Calculated properties

Crystal, Space group, Method, Formation energy [eV per atom]
Ta3VSe8 (tantalum vanadium selenide), C2/m, PBE+D3(BJ), -0.76
Mg1 S6 Se2 Zn7, P3m1, PET-OMat-S (machine-learned potential), -0.86